Computed values

C$_4$H$_{20}$B$_4$Cl$_2$N$_2$O$_6$ in P$\bar{1}$ (2 GPa) was studied in HSE06+D3 (remark: doubtful: two programs disagree under rVV10), where its shortest Cl–neighbor distance in the first coordination shell equals 2.032 angstrom.

Within r2SCAN+D3(BJ), AuCl$_3$ in P2$_1$/c is found to have a shortest Cl–neighbor distance in the first coordination shell of 2.258 angstrom and a longest Cl bond length in the first coordination shell of 2.356 angstrom.

C$_3$H$_9$ClSi in P2$_1$/m was studied in HSE06+D3, where its shortest Cl–neighbor distance in the first coordination shell equals 2.100 angstrom and its longest Cl bond length in the first coordination shell equals 2.100 angstrom.

OsHBr$_2$Cl$_4$ in C2/m was studied in HSE06+D3, where its shortest Cl–neighbor distance in the first coordination shell equals 2.270 angstrom and its longest Cl bond length in the first coordination shell equals 2.270 angstrom.

Within rVV10, C$_6$H$_{20}$Cl$_2$N$_2$O$_{10}$ in C2/c is found to have a shortest Cl–neighbor distance in the first coordination shell of 1.468 angstrom and a longest Cl bond length in the first coordination shell of 1.487 angstrom.

Within r2SCAN+rVV10, Sn$_2$H$_2$Cl$_4$ in P2$_1$/c is found to have a shortest Cl–neighbor distance in the first coordination shell of 2.334 angstrom and a longest Cl bond length in the first coordination shell of 2.356 angstrom.

CCl$_3$F$_3$Si in C2/m was studied in HSE06+D3, where its shortest Cl–neighbor distance in the first coordination shell equals 2.008 angstrom and its longest Cl bond length in the first coordination shell equals 2.010 angstrom.